Computed values

compound, system, method, remark, "E_coads (both molecules before reaction, negative when bound) [eV]"
amorphous SiO2 with 4.1 F per nm², "etch step (*O)2SiF2 + HF(g) + HF(g) → (*O)SiF3 + *OH + HF(g) (HF breaking the Si-O back bond, with a second HF as the proton's relay), at the Si that starts bonded to F at 1.56, F at 1.58, O at 1.60 and O at 1.61 Å, whose 1.61 Å bond breaks, 1.45 nm² cell", rev-vdW-DF2//r²SCAN+rVV10, "not checked against measurements; a lower adsorbed state, with the proton already passed, may exist; one patch of a glass that a learned potential made; one site of one small amorphous model; the surface is metastable, as it has a lower form", -0.71